Computed values

DFT-r2SCAN gives Ag2CdSiTe4 (I-4) (carriers: holes, per-atom: 0.05) a r2SCAN-calculated critical temperature for superconductivity at a hole doping level of 0.05 per atom of 0.1 K, a superconducting Tc from an anisotropic r2SCAN calculation at a hole concentration of 0.05 per atom of 0.1 K, an EPC constant λ at a p-type doping level of 0.05 holes/atom (r2SCAN) of 0.351 and a logarithmic average phonon frequency ω_log at 0.05 holes per atom in r2SCAN of 7.7 meV.
DFT-r2SCAN predicts that Hg2CdTe3 (Imm2) (carriers: holes, per-atom: 0.05) has a r2SCAN-calculated critical temperature for superconductivity at a hole doping level of 0.05 per atom of 0.0 K, a superconducting Tc from an anisotropic r2SCAN calculation at a hole concentration of 0.05 per atom of 0.0 K, an EPC constant λ at a p-type doping level of 0.05 holes/atom (r2SCAN) of 0.155 and a logarithmic average phonon frequency ω_log at 0.05 holes per atom in r2SCAN of 5.1 meV.
DFT-r2SCAN predicts that Ag2HgGeTe4 (I-42m) (carriers: holes, per-atom: 0.05) has a r2SCAN-calculated critical temperature for superconductivity at a hole doping level of 0.05 per atom of 0.0 K, a superconducting Tc from an anisotropic r2SCAN calculation at a hole concentration of 0.05 per atom of 0.0 K, an EPC constant λ at a p-type doping level of 0.05 holes/atom (r2SCAN) of 0.262 and a logarithmic average phonon frequency ω_log at 0.05 holes per atom in r2SCAN of 5.6 meV.
DFT-r2SCAN gives Ag2HgSiSe2S2 (C2) (carriers: holes, per-atom: 0.05) (remark: the doped crystal may be unstable) a r2SCAN-calculated critical temperature for superconductivity at a hole doping level of 0.05 per atom of 3.5 K, a superconducting Tc from an anisotropic r2SCAN calculation at a hole concentration of 0.05 per atom of 4.0 K, an EPC constant λ at a p-type doping level of 0.05 holes/atom (r2SCAN) of 0.935 and a logarithmic average phonon frequency ω_log at 0.05 holes per atom in r2SCAN of 5.5 meV.